Calculated properties

According to MACE-MPA-0+D3(BJ) (machine-learned potential), Rb2SBr4 (space group #139) has a heat of formation of -1.3 eV/atom.

At the HSE06+D3 level, Bi3SbSeTe5 (space group R3m) (+3% biaxial strain in the (0001) plane) shows an εzz (z normal to the (0001) plane) of -3.336 %.

According to HSE06+D3, CBrN (space group #59) (constrained to the CIN lattice) has a calculated minimum vertical band gap of 6.581 eV.

According to MACE-MPA-0 (machine-learned potential), SrBaO4 (space group C2/m) has a G_VRH of 38.94 GPa, an E_VRH of 100.6 GPa, a Hill-averaged Poisson ratio of 0.292, a polycrystalline P-wave velocity of 5.165 km s⁻¹, a polycrystalline shear wave velocity of 2.800 km s⁻¹ and an elastic Debye temperature θD of 368.4 K.

At the GGA-PBEsol level, the Mo-Pt compound MoPt3 (space group #221) shows a DOS within ~0.2 eV of EF of 1.129 states/eV per atom, a mean magnitude of the group velocity on the Fermi surface of 3.011 10⁵ m/s, a DOS spin polarization near EF of 14.73 %, a G_VRH of 111.3 GPa, an E_VRH of 294.6 GPa and a second-order elastic constant C11 of 387.1 GPa.

At the vdW-DF3-opt1 level, the Rh-Co-In-Al compound RhCoInAl (space group #216) (remark: without LO-TO splitting) shows a highest optical phonon frequency at Γ of 262 cm⁻¹.

According to HSE03, NaBaLaBr6 (space group P3) has a calculated minimum vertical band gap of 4.932 eV.

At the HSE06+D3(BJ) level, the niobium vanadium selenide Nb3VSe10 (space group #6) shows a calculated VBM–CBM gap of 0.4 eV.

According to PET-OMat-S (machine-learned potential), the yttrium scandium silicide YSc2Si4 (space group #71) has a compression modulus of 98 GPa.

According to GGA-PBEsol, the cadmium hafnium fluoride CdHfF6 (space group #143) has a crystallographic density Dx of 5.060 g/cm³, an avg. NN distance rNN of 2.019 Å, a cell length a of 5.659 Å and a unit cell dimension c of 14.38 Å.

At the GGA-PBEsol level, Mg4ZnSSe4 (space group P1) (-3% uniaxial strain along [001], other dimensions held) shows an effective mass of electrons of 0.18 m0.

According to SevenNet-0 (machine-learned potential), the vanadium manganese selenide VMn3Se6 (space group #148) ((0001) plane strained biaxially by -1.6%) has a mean atomic volume of 20 Å^3/atom.